KErS2 (R-3m) / DFT-r2SCAN / formation energy per atom: -2.2 eV per atom
ThZrIr2Sb2 (P21/m) / r2SCAN+D4 / formation energy per atom: -0.9 eV per atom